First-principles data

Crystal, Space group, Method, Bulk elastic modulus [GPa]
CuV2O6, P-1, r²SCAN+U, 43
Ti5SiSb3, Cmcm, DFT (r2SCAN), 115